{"compound": "Ti8ON3", "space_group": "#12", "system": "(201) slab", "method": "DFT (r2SCAN)", "work function [eV]": 4.01}